With r2SCAN, we obtain for La2FePtN (P4/mmm) a platinum 5d occupation number per atom of 9.0, a Pt 5d-band center vs. E_F (occupied states) of -3.25 eV, a nitrogen 2p occupation number per atom of 4.1 and a N 2p-band center vs. E_F (occupied states) of -4.46 eV.
With r²SCAN+rVV10, we obtain for Cs3KAg2H6 (P-3m1) a hydrogen 1s occupation number per atom of 1.5 and a centroid of the occupied H 1s PDOS (E_VBM = 0) of -1.99 eV.